First-principles data

Li$_{3}$RhO$_{4}$ (Cmmm, no. 65), (010) biaxial strain, ε = -1% by PET-OMat-S (machine-learned potential) → cell volume per atom 8.9 Å³/atom
OsAsSb (Pmn2$_{1}$, no. 31) by TASK → electron band mass 0.66 m0
InGaAlBSb4 (P222) by HSE → calculated band gap E$_{g}$ 0.29 eV
ordered ThNBr$_{0.75}$Cl$_{0.25}$ (I4mm, no. 107) by PET-MAD-S 1.6 (machine-learned potential) → bulk elastic modulus 56 GPa
strontium chromate (I4$_{1}$/amd, no. 141) by GGA-PBEsol (remark: doubtful) → directionally averaged hole effective mass (harmonic mean) 5.130 m0
ordered Ga$_{0.25}$Al$_{0.75}$Sb$_{0.75}$As$_{0.25}$ (R3m, no. 160) by LAK → cell volume per atom 28.9 Å³/atom
LaMnSbO6 (P312), -1% biaxial strain in the (10-10) plane by HSE → lowest q = 0 optical phonon frequency ν$_{opt}$ (minus sign if imaginary) 124.0 cm-1
ZrTi$_{5}$O$_{3}$ (P31m, no. 157) by r²SCAN → cell volume per atom 12.8 Å³/atom
WRh (Pmma, no. 51) by DFT-LDA (remark: doubtful: it includes the strain energy of another functional's geometry) → E$_{f}$ -0.18 eV per atom
Mg$_{3}$Nb$_{2}$O$_{8}$ (R-3m, no. 166) by r²SCAN → lowest q = 0 optical phonon frequency ν$_{opt}$ (minus sign if imaginary) 139.9 cm-1, ⟨ε$_{∞}$⟩ 3.371, mean long-wavelength refractive index 1.836, birefringence Δn (n$_{e}$ − n$_{o}$) 0.033
CsHS (P21/m), -0.5% biaxial strain in the (010) plane by DD-RSH-CAM → calculated lowest direct bandgap 6.022 eV
LuScTa$_{2}$O$_{8}$ (P2, no. 3) by r²SCAN → calculated band gap E$_{g}$ 4.60 eV